crystal, case, theory, remark, ionization energy [eV]
Al3Se2S, isolated sheet, PBEsol, -, 5.9
InNbN2Br2, isolated sheet, TPSS, doubtful, 6.0
MnPO3, isolated sheet, HSE06, not the ground state, 8.2
NiClI, "isolated sheet, +1% biaxial strain in its plane", r²SCAN, doubtful, 6.3